When the reaction O-GaMe2* + OH → O-GaMe(CH2)* + H2O (hydrogen abstraction by a radical; following O-H* + GaMe3 → O-GaMe2* + CH4; the grafted Ga is bonded to one O and one OH of the surface) on SiO$_2$(101) (α-cristobalite, 4.9 single silanols/nm²) (simulation box cross-sectional area: 1.63 nm2) is calculated with transition-state theory on HSE06-D3(BJ)//r²SCAN+rVV10 (remark: not checked against measurements; a lower path may exist; depends by tenths of an eV on whether the radical is hydrogen-bonded; depends on whether the radical takes a hydrogen bond; the saddle may be that of another motion), the log10(k/s⁻¹) from the adsorbed state at 100 °C is 9.7, the log10(k/s⁻¹) from the adsorbed state at 200 °C is 10.6, the log10(k/s⁻¹) from the adsorbed state at 300 °C is 11.2 and the log10(k/s⁻¹) from the adsorbed state at 400 °C is 11.7.